With PBEsol, we obtain for Ta$_3$NaRb$_2$O$_9$ (P$\bar{3}$m1, #164) a shear modulus (Hill average) of 125.8 GPa, a Young's modulus (Hill average) of 312.6 GPa, an elastic constant C11 of 364.2 GPa, an elastic constant C12 of 108.8 GPa and an elastic constant C13 of 134.6 GPa.
Calculations on VMoC2 (R3m) with SevenNet-0 (machine-learned potential) yield a shear modulus (Hill average) of 73.67 GPa, a Young's modulus (Hill average) of 204.7 GPa, an elastic constant C11 of 371.0 GPa, an elastic constant C12 of 235.5 GPa, an elastic constant C13 of 283.3 GPa and an elastic constant C33 of 474.4 GPa.
With PET-MAD-S 1.6 (machine-learned potential), we obtain for CaHfSe3 (P-1) a shear modulus (Hill average) of 19.04 GPa, a Young's modulus (Hill average) of 47.99 GPa, a Poisson's ratio (Hill average) of 0.260, a longitudinal speed of sound in a polycrystal of 3.233 km/s, a transverse speed of sound in a polycrystal of 1.841 km/s and an elastic Debye temperature of 203.2 K.
With PET-OMAD-S (machine-learned potential), we obtain for ordered ScSb$_{0.5}$P$_{0.5}$ (P6$_3$/mmc, #194) a shear modulus (Hill average) of 41.95 GPa, a Young's modulus (Hill average) of 107.5 GPa, an elastic constant C11 of 114.4 GPa, an elastic constant C12 of 50.36 GPa, an elastic constant C13 of 71.62 GPa and an elastic constant C33 of 129.6 GPa.
With PET-OMat-S (machine-learned potential), we obtain for ordered Ta$_{0.5}$Nb$_{0.5}$P (Pmm2, #25) a shear modulus (Hill average) of 110.9 GPa, a Young's modulus (Hill average) of 279.8 GPa, a Poisson's ratio (Hill average) of 0.262, a longitudinal speed of sound in a polycrystal of 6.289 km/s, a transverse speed of sound in a polycrystal of 3.573 km/s and an elastic Debye temperature of 468.8 K.
Calculations on IrCu (P4/nmm) with PET-OMAD-S (machine-learned potential) yield a shear modulus (Hill average) of 128.3 GPa, a Young's modulus (Hill average) of 326.6 GPa, an elastic constant C11 of 474.9 GPa, an elastic constant C12 of 128.8 GPa, an elastic constant C13 of 175.6 GPa and an elastic constant C33 of 287.4 GPa.
With PET-OMAD-S (machine-learned potential), we obtain for BeCdSe$_2$ (Cm, #8) a shear modulus (Hill average) of 26.74 GPa, a Young's modulus (Hill average) of 69.95 GPa, a Poisson's ratio (Hill average) of 0.308, a longitudinal speed of sound in a polycrystal of 4.258 km/s, a transverse speed of sound in a polycrystal of 2.243 km/s and an elastic Debye temperature of 267.2 K.
Calculations on Sc$_3$Si$_5$ (P$\bar{6}$2m, #189) with MACE-MPA-0 (machine-learned potential) yield a shear modulus (Hill average) of 64.61 GPa, a Young's modulus (Hill average) of 157.0 GPa, an elastic constant C11 of 164.8 GPa, an elastic constant C12 of 60.09 GPa, an elastic constant C13 of 50.46 GPa and an elastic constant C33 of 176.0 GPa.
With MACE-MPA-0 (machine-learned potential), we obtain for AuCaSi (P4/nmm, #129) a shear modulus (Hill average) of 28.69 GPa, a Young's modulus (Hill average) of 75.26 GPa, an elastic constant C11 of 108.2 GPa, an elastic constant C12 of 29.45 GPa, an elastic constant C13 of 55.02 GPa and an elastic constant C33 of 108.0 GPa.
With MACE-MPA-0 (machine-learned potential), we obtain for Ta2S5 (C2/m) a shear modulus (Hill average) of 14.16 GPa, a Young's modulus (Hill average) of 37.00 GPa, a Poisson's ratio (Hill average) of 0.306, a longitudinal speed of sound in a polycrystal of 3.537 km/s, a transverse speed of sound in a polycrystal of 1.869 km/s and an elastic Debye temperature of 198.9 K.
With PBEsol, we obtain for rhombohedral barium titanium oxide (R3m, #160) (under an applied pressure of 8 GPa) a shear modulus (Hill average) of 97.88 GPa, a Young's modulus (Hill average) of 249.8 GPa, an elastic constant C11 of 350.3 GPa, an elastic constant C12 of 121.0 GPa and an elastic constant C13 of 94.14 GPa. In experiments on BaTiO3 (P4mm) at ambient pressure, the shear modulus is 38 GPa (ceramic, 298 K, about 99% dense, ultrasonic) and the Young's modulus is 110 GPa.
Calculations on CuTi$_3$ (Immm, #71) with EAM (force field) yield a shear modulus (Hill average) of 34.77 GPa, a Young's modulus (Hill average) of 94.35 GPa, a Poisson's ratio (Hill average) of 0.357, a longitudinal speed of sound in a polycrystal of 5.448 km/s, a transverse speed of sound in a polycrystal of 2.570 km/s and an elastic Debye temperature of 339.4 K.
With PET-OMat-S+D3(BJ) (machine-learned potential), we obtain for Bi$_2$S$_2$Se (R$\bar{3}$m, #166) a shear modulus (Hill average) of 18.91 GPa, a Young's modulus (Hill average) of 48.50 GPa, an elastic constant C11 of 80.37 GPa, an elastic constant C12 of 28.24 GPa, an elastic constant C13 of 22.09 GPa and an elastic constant C33 of 44.37 GPa.
Calculations on GaFeMn$_2$ (F$\bar{4}$3m, #216) with HSE06 (remark: doubtful) yield a shear modulus (Hill average) of 36.56 GPa, a Young's modulus (Hill average) of 94.29 GPa, an elastic constant C11 of 86.81 GPa, an elastic constant C12 of 68.64 GPa, an elastic constant C44 of 83.27 GPa and a Poisson's ratio (Hill average) of 0.290.
Calculations on AlRuMo$_2$ (P4mm, #99) with PET-OMAD-S (machine-learned potential) yield a shear modulus (Hill average) of 74.47 GPa, a Young's modulus (Hill average) of 201.1 GPa, an elastic constant C11 of 321.9 GPa, an elastic constant C12 of 166.1 GPa, an elastic constant C13 of 181.6 GPa and an elastic constant C33 of 312.1 GPa.
With PET-OMat-S (machine-learned potential), we obtain for AlAu$_2$Ag (P6$_3$/mmc, #194) a shear modulus (Hill average) of 21.94 GPa, a Young's modulus (Hill average) of 61.49 GPa, an elastic constant C11 of 133.7 GPa, an elastic constant C12 of 109.4 GPa, an elastic constant C13 of 78.83 GPa and an elastic constant C33 of 137.8 GPa.
With SevenNet-l3i5 (machine-learned potential), we obtain for Al$_2$In$_3$NP$_4$ (Imm2, #44) a shear modulus (Hill average) of 33.59 GPa, a Young's modulus (Hill average) of 86.51 GPa, a Poisson's ratio (Hill average) of 0.288, a Vickers hardness (empirical estimate) of 5.073 GPa, a longitudinal speed of sound in a polycrystal of 5.209 km/s and a transverse speed of sound in a polycrystal of 2.845 km/s.
Calculations on ordered MgSe$_{0.5}$Te$_{0.5}$ (R$\bar{3}$m, #166) with PET-MAD-S 1.6+D3(BJ) (machine-learned potential) yield a shear modulus (Hill average) of 39.89 GPa, a Young's modulus (Hill average) of 97.05 GPa, an energy relative to the P3m1 structure of 14.85 meV/atom, a Poisson's ratio (Hill average) of 0.216, a longitudinal speed of sound in a polycrystal of 4.871 km/s and a transverse speed of sound in a polycrystal of 2.930 km/s.
Calculations on Lu$_4$SiGe$_3$S$_4$ (I$\bar{4}$2m, #121) with MACE-MPA-0 (machine-learned potential) yield a shear modulus (Hill average) of 59.39 GPa, a Young's modulus (Hill average) of 148.4 GPa, a highest zone-centre vibration of the computed cell of 278.8 cm⁻¹, an energy of mixing from LuGeS and LuSiS in the P4/nmm structure of 0.077 meV/atom, a Poisson's ratio (Hill average) of 0.249 and a longitudinal speed of sound in a polycrystal of 4.786 km/s.
Calculations on CuIrSc (Cmcm, #63) with PET-OMAD-S (machine-learned potential) yield a shear modulus (Hill average) of 54.84 GPa, a Young's modulus (Hill average) of 146.7 GPa, a Poisson's ratio (Hill average) of 0.337, a longitudinal speed of sound in a polycrystal of 4.580 km/s, a transverse speed of sound in a polycrystal of 2.270 km/s and an elastic Debye temperature of 303.3 K.
With PBEsol, we obtain for TlHPbF6 (P1) a shear modulus (Hill average) of 7.69 GPa, a Young's modulus (Hill average) of 19.98 GPa, a Poisson's ratio (Hill average) of 0.298, a longitudinal speed of sound in a polycrystal of 2.143 km/s and a transverse speed of sound in a polycrystal of 1.149 km/s.
Calculations on SnAuTi$_4$C$_2$ (P$\bar{6}$m2, #187) with PET-OMAD-S (machine-learned potential) yield a shear modulus (Hill average) of 69.05 GPa, a Young's modulus (Hill average) of 178.9 GPa, an elastic constant C11 of 249.1 GPa, an elastic constant C12 of 92.80 GPa, an elastic constant C13 of 95.10 GPa and an elastic constant C33 of 249.3 GPa.
Calculations on ordered ZnS$_{0.8}$Te$_{0.2}$ (I$\bar{4}$, #82) with Stillinger-Weber (force field) yield a shear modulus (Hill average) of 29.89 GPa, a Young's modulus (Hill average) of 79.46 GPa, an elastic constant C11 of 114.6 GPa, an elastic constant C12 of 59.00 GPa, an elastic constant C13 of 60.68 GPa and an elastic constant C33 of 108.1 GPa.
Calculations on AgZr$_2$Si (P4/mmm, #123) with PET-MAD-S 1.6 (machine-learned potential) yield a shear modulus (Hill average) of 24.32 GPa, a Young's modulus (Hill average) of 68.17 GPa, an elastic constant C11 of 155.0 GPa, an elastic constant C12 of 82.01 GPa, an elastic constant C13 of 96.48 GPa and an elastic constant C33 of 187.6 GPa.
With PET-OMAD-S (machine-learned potential), we obtain for KTl3Br4 (Pm-3m) a shear modulus (Hill average) of 7.20 GPa, a Young's modulus (Hill average) of 19.33 GPa, a highest zone-centre vibration of the computed cell of 113.1 cm⁻¹, an energy of mixing from KBr and TlBr in the Fm-3m structure of -3.486 meV/atom and a Poisson's ratio (Hill average) of 0.342.
With PET-OMat-S (machine-learned potential), we obtain for Zr3TaN4 (Pmm2) a shear modulus (Hill average) of 134.4 GPa, a Young's modulus (Hill average) of 342.3 GPa, a Poisson's ratio (Hill average) of 0.274, a longitudinal speed of sound in a polycrystal of 6.909 km/s, a transverse speed of sound in a polycrystal of 3.857 km/s and an elastic Debye temperature of 562.6 K.
Calculations on IrAlLi$_2$O$_4$ (P2/m, #10) with PET-OMat-S (machine-learned potential) yield a shear modulus (Hill average) of 66.51 GPa, a Young's modulus (Hill average) of 169.4 GPa, a Poisson's ratio (Hill average) of 0.273, a longitudinal speed of sound in a polycrystal of 5.630 km/s, a transverse speed of sound in a polycrystal of 3.145 km/s and an elastic Debye temperature of 498.0 K.
Calculations on lithium gallium sulfide (LiGaS$_2$) (I$\bar{4}$2d, #122) with B3LYP yield a shear modulus (Hill average) of 25.63 GPa, a Young's modulus (Hill average) of 64.59 GPa, an elastic constant C11 of 66.59 GPa, an elastic constant C12 of 26.86 GPa, an elastic constant C13 of 37.58 GPa and an elastic constant C33 of 69.07 GPa.
With rVV10, we obtain for Cu$_3$ZnO$_4$ (Pmm2, #25) (remark: doubtful) a shear modulus (Hill average) of 24.83 GPa, a Young's modulus (Hill average) of 67.77 GPa and a Poisson's ratio (Hill average) of 0.364.
With PET-OMat-S (machine-learned potential), we obtain for In$_5$N$_2$As$_3$ (I$\bar{4}$m2, #119) a shear modulus (Hill average) of 28.98 GPa, a Young's modulus (Hill average) of 76.07 GPa, an elastic constant C11 of 115.8 GPa, an elastic constant C12 of 39.52 GPa, an elastic constant C13 of 55.27 GPa and an elastic constant C33 of 80.76 GPa.
With PET-OMAD-S (machine-learned potential), we obtain for MgRbTeI (P3m1, #156) a shear modulus (Hill average) of 6.99 GPa, a Young's modulus (Hill average) of 18.80 GPa, an elastic constant C11 of 31.93 GPa, an elastic constant C12 of 12.56 GPa, an elastic constant C13 of 14.12 GPa and an elastic constant C33 of 38.27 GPa.
Calculations on ordered InGa0.5Al0.5O3 (P-6m2) with PBEsol yield a shear modulus (Hill average) of 83.31 GPa, a Young's modulus (Hill average) of 218.3 GPa, an elastic constant C11 of 289.4 GPa, an elastic constant C12 of 152.6 GPa and an elastic constant C13 of 136.0 GPa.